Cs₂SrZnI₂Br₄ in I4/mmm was studied in HSE06, where its ΔEf equals -1.69 eV/atom.
Ag₄Au₄Ge in I4/mmm was studied in HSE06, where its calculated E_gap equals 0.00 eV.
ordered Ge₀.₃₇₅Si₀.₆₂₅ in I-42m was studied in HISS, where its V/N equals 20.7 A^3/atom.
Within PBEsol, calcium dioxide in Immm is found to have a lowest zone-center optical phonon frequency (negative if imaginary) of 222.7 cm⁻¹, an average lattice thermal conductivity at 300 K of 10.85 W/(m·K) and a lattice thermal conductivity (κxx + κyy + κzz)/3 at 300 K with one isotope per element of 10.94 W/(m·K).